Simulation summary

elementary step Ru(cyclo[CCHCHCHCHCH])(ads) → Ru(ads) + cyclo[CCHCHCHCHCH](ads) on the Ru(10-15) surface; r²SCAN+rVV10//rev-vdW-DF2 (remark: this method puts whole depositions too far uphill); reaction energy (each species adsorbed separately): -0.12 eV